Computed values

orthorhombic PdIrSi₂ in Pmn2₁, No. 31 / DFT (r2SCAN) / maximum first-shell bond length around iridium: 2.985 Å
orthorhombic Al₈Cu₃Ir in C222, No. 21, +3% biaxial strain in the (010) plane / DFT (r2SCAN) / maximum first-shell bond length around iridium: 2.612 Å / strain along the (010) plane normal: -2.701 %
orthorhombic Ir₂RuWO₈ in Cmmm, No. 65, -0.5% biaxial strain in the (010) plane / DFT (PBE) / maximum first-shell bond length around iridium: 2.018 Å / strain along the (010) plane normal: 0.237 %
IrPtSi2 in P21/m, +2% biaxial strain in the (010) plane / DFT (PBE) / maximum first-shell bond length around iridium: 3.064 Å / strain along the (010) plane normal: -1.892 %
orthorhombic PtIr₃ in Cmmm, No. 65 / DFT (PBE) / maximum first-shell bond length around iridium: 2.764 Å
orthorhombic Ni₃IrRu₄ in Fmm2, No. 42 / DFT (PBEsol) / maximum first-shell bond length around iridium: 2.661 Å
orthorhombic Al₂CuIr in Cmme, No. 67, -1.2% biaxial strain in the (010) plane / DFT (PBEsol) / maximum first-shell bond length around iridium: 3.109 Å / strain along the (010) plane normal: 0.729 %
orthorhombic IrRhO₄ in Cmmm, No. 65, at 4 GPa / DFT (PBEsol) / maximum first-shell bond length around iridium: 1.965 Å / (V − V0)/V0: -1.407 %